| crystal | space group | case | functional | result |
|---|---|---|---|---|
| orthorhombic AlIn$_{7}$As$_{8}$ | Pmm2, no. 25 | - | PBEsol | formation energy -0.22 eV per atom |
| orthorhombic In$_{4}$Pd$_{2}$Gd$_{5}$ | Pbam, no. 55 | - | PBE+U | cell parameter a 8.121 Å; lattice parameter b 18.51 Å; c lattice constant 3.725 Å |
| trigonal Mg$_{4}$S$_{3}$Te | P3m1, no. 156 | - | PBEsol | C$_{13}$ 35.18 GPa; C$_{33}$ 79.92 GPa; C$_{44}$ 12.38 GPa; isotropic Poisson ratio (VRH) 0.361; longitudinal wave velocity of the polycrystalline aggregate 5.159 km/s; transverse acoustic velocity v$_{T}$ in polycrystalline form 2.406 km/s |
| orthorhombic Ni$_{2}$GeSi | Pmn2$_{1}$, no. 31 | uniaxially strained by +1.2% along [001] | PBEsol | average DOS within approximately ±0.2 eV of the Fermi level 0.293 states/eV per atom |
| orthorhombic AgCsO | Cmcm, no. 63 | - | PBE+U+D3 | reciprocal of the direction-averaged inverse hole effective mass 1.124 m0; Hill-averaged shear modulus G$_{H}$ 5.09 GPa; Hill-averaged Young's modulus 14.13 GPa; isotropic Poisson ratio (VRH) 0.389; longitudinal wave velocity of the polycrystalline aggregate 2.459 km/s |
| monoclinic NbW$_{3}$Se$_{3}$Te$_{5}$ | Pm, no. 6 | - | r²SCAN+D3(BJ) | average DOS within approximately ±0.4 eV of the Fermi level 0.300 states/eV per atom |
| Zr5C2N3 | C2/m | - | r²SCAN | ρ 6.948 g/cc; average nearest-neighbor distance 2.299 Å; cell parameter a 10.38 Å; lattice parameter b 4.629 Å; c lattice constant 7.339 Å; cell angle beta (conventional cell) 135.0 ° |
| SrPbPI | Pmm2 | - | PBE+D3(BJ) | formation energy -0.67 eV per atom |